First-principles data

compound, symmetry, case, theory, remark, result
ordered CuIn₀.₅Al₀.₅S₂, "I-42m, tetragonal", "(100)-oriented surface, 13.5 Å thick", DFT (PBEsol), -, valence band maximum below the vacuum level 4.77 eV
ScW, P4/nmm, "(001) surface, 22.5 Å film", r2SCAN meta-GGA, -, E_surf 0.79 J m-2
ZnMg₅, "P4/mmm, tetragonal", "(110)-oriented surface, 4.5 Å thick", rev-vdW-DF2, -, work function φ 3.90 eV
Zn₂NH, "Fddd, orthorhombic", -, HSE06 hybrid DFT, -, unit cell dimension a 5.699 Å; lattice constant b 5.698 Å; unit cell dimension c 10.26 Å; density 5.809 g/cm3; average nearest-neighbour interatomic distance 2.053 Å; average distance d_avg from H to the 4 nearest atoms 2.053 Å
InMn, "P4/mmm, tetragonal", -, HISS, doubtful, "c44 20.76 GPa; ν_VRH 0.283; speed of sound (longitudinal, polycrystalline) 3.785 km s⁻¹; transverse wave speed cT in a polycrystalline solid 2.081 km s⁻¹; elastic Debye temperature θD 252.1 K"
TaInBaO₅, "C2/c, monoclinic", "(110)-oriented surface, 11.0 Å thick", HSE12s, -, "theoretical direct gap Eg,dir 4.504 eV"
Sn₃Pd₅Cu₃, "Cm, monoclinic", -, DFT (PBEsol), -, E_form -0.35 eV per atom
ordered In₀.₂₅Ga₀.₇₅Se, -, free-standing 2D crystal, r2SCAN meta-GGA, -, unit cell dimension a 3.831 Å; lattice constant b 6.649 Å; geometric thickness (center to center of the outermost atoms) 5.035 Å